compound & space group & system & method & remark & result \\
\hline
Ba6SnNb4O18 & R-3m & N on O's site, site 18h at 0.16 0.84 0.69, in the growth that favours it most & r²SCAN with HSE06 band edges & further charges may be stable & formation energy with Fermi level in mid gap 2.22 eV \\
C8H6Cl2O4 & Pnma & - & r²SCAN+rVV10 & - & calculated band gap 1.09 eV \\
BaAl2Ge1.5Si0.5 & I4/mmm & random alloy & r2SCAN meta-GGA & - & formation energy -0.45 eV/atom \\
Sr8Bi4OF2 & I4/mmm & (103) surface, ending in Sr over F, from the bulk band edges & r²SCAN+rVV10 & - & ionization potential 2.50 eV \\
Mn5Ir & Cmmm & (010) surface, ending in 2 Mn over MnIr & r2SCAN meta-GGA & - & moment within spheres of topmost atoms (Mn) 4.04 μB \\
Ge$_{2}$TeSe & R3m & neodymium-for-germanium substitution, 3a (0, 0, 0.17), allowed μ$_{i}$ giving the lowest defect ΔH$_{f}$ & r²SCAN+rVV10 with HSE06 band edges & further charges may be stable & formation energy with Fermi level in mid gap 1.56 eV \\
PbZr0.25Hf0.75O3 & Pbam & random alloy & HSE06 hybrid DFT & - & calculated band gap with spin-orbit coupling 3.52 eV; calculated gap bowing 0.01 eV \\
Na$_{2}$Se$_{3}$ (disodium triselenide) & Pnma & self-trapped hole (STH) & r2SCAN meta-GGA & no self-trapped carrier was found & trapping energy 0.00 eV \\
Rh3Bi2Se2 & C2/m & (001) surface, ending in 2 Se over RhBi & r2SCAN meta-GGA & - & outer atoms move out from slab middle (Se) 0.10 Å \\
CuBO$_{2}$ & I-42d & self-trapped hole (STH) & r2SCAN meta-GGA & - & trapping energy 0.56 eV; level above valence band 1.29 eV; distortion energy 0.73 eV; hopping barrier 0.13 eV \\
La3AlCrS7 & P21 & (001) surface, ending in S over S and La, from the bulk band edges & HSE06 hybrid DFT & - & ionization potential 5.46 eV \\
Ba2NiWO6 & Fm-3m & (110) surface, ending in 2 O over Ba2NiWO2 & r²SCAN+U & - & outer atoms move out from slab middle (O) -0.09 Å \\